We ran r²SCAN on Th4Ru7Sb6 [Im-3m, no. 229] and found that its ρ is 11.23 g/cc, its decomposition energy (negative if stable) is -37 meV atom⁻¹, its E_coh is 5.55 eV/atom and its electronic density of states at the Fermi level N(E_F) is 0.36 per eV per atom.
We ran r2SCAN+U on Mn3Ga2O8 [C2/m, no. 12] and found that its ρ is 5.08 g/cc and its decomposition energy (negative if stable) is 12 meV atom⁻¹.
When kesterite-type Cu2ZnSiTe4 is calculated with r2SCAN+rVV10, the ρ is 5.79 g/cc, the decomposition energy (negative if stable) is 8 meV atom⁻¹ and the E_coh is 3.29 eV/atom. Experiment gives Cu2ZnSiTe4 (stannite, I-42m) a density of 5.77 g/cm³ (300 K, X-ray).
We ran r²SCAN on Cu2Ga2SeS3 [C2, no. 5] and found that its ρ is 4.74 g/cc, its decomposition energy (negative if stable) is 5 meV atom⁻¹ and its E_coh is 3.78 eV/atom.
We ran r²SCAN on CaSn(BO3)2 [R-3] and found that its ρ is 4.17 g/cc, its decomposition energy (negative if stable) is -20 meV atom⁻¹ and its E_coh is 6.08 eV/atom. When it is measured, the density is 4.2 g/cm³ (nordenskiöldine).
When Sc16CrAl47 [I4/mmm, no. 139] is calculated with r²SCAN, the ρ is 3.10 g/cc, the decomposition energy (negative if stable) is 7 meV atom⁻¹, the E_coh is 4.17 eV/atom and the electronic density of states at the Fermi level N(E_F) is 0.29 per eV per atom.
When Sn16O31S [Cm] (no spin) is calculated with r2SCANh, the ρ is 6.87 g/cc.
When TlTb5Te4 [I4/m, no. 87] is calculated with r²SCAN, the ρ is 8.45 g/cc, the decomposition energy (negative if stable) is -1 meV atom⁻¹ and the electronic density of states at the Fermi level N(E_F) is 0.37 per eV per atom.